Formula	Symmetry	System	Method	Remark	Result
elemental silicon	Fd3̄m, No. 227	Pd interstitial at the perfect screw (0°) dislocation, Burgers vector 1/2⟨110⟩, line along ⟨110⟩, core structure: glide set, reconstructed with a double period, one defect per 15.4 Å of line	DFT (r2SCAN)	this method missed its lab check	binding energy to the dislocation in charge state 0 (positive = attractive) 1.14 eV
aluminium nitride	P6₃mc, No. 186	C substituting for N at a c-type threading screw dislocation (TSD), b = [0001], u = [0001], lowest-energy core of those found, linear defect density 1/(10.0 Å)	dielectric-dependent r2SCAN hybrid on r2SCAN geometries	the same calculation in r2SCAN missed its lab check in Si	binding energy to the dislocation in charge state -1 (positive = attractive) 1.54 eV
gallium(III) phosphide	F4̄3m, No. 216	Ni interstitial at the Ga-core 30° Shockley partial dislocation, Burgers vector 1/6⟨112⟩, line along ⟨110⟩, glide plane (111), core structure: glide set, with its core atoms paired along the line, one defect per 15.4 Å of line	dielectric-dependent r2SCAN hybrid on r2SCAN geometries	the same calculation in r2SCAN missed its lab check in Si	binding energy to the dislocation in charge state 0 (positive = attractive) 0.61 eV
carborundum	F4̄3m, No. 216	C-site B at the 90° Si-core Shockley partial, Burgers vector 1/6⟨112⟩, line along ⟨110⟩, glide plane (111), core structure: glide set, with the double-period reconstruction, one defect per 12.3 Å of line	DFT (r2SCAN)	this method missed its lab check in Si	defect–dislocation binding energy at midgap EF, q = +1 at the core and q = -1 in the bulk, positive for attraction 1.53 eV; binding energy to the dislocation in charge state +1 (positive = attractive) 2.81 eV; binding energy to the dislocation in charge state 0 (positive = attractive) 1.56 eV; binding energy to the dislocation in charge state -1 (positive = attractive) 1.02 eV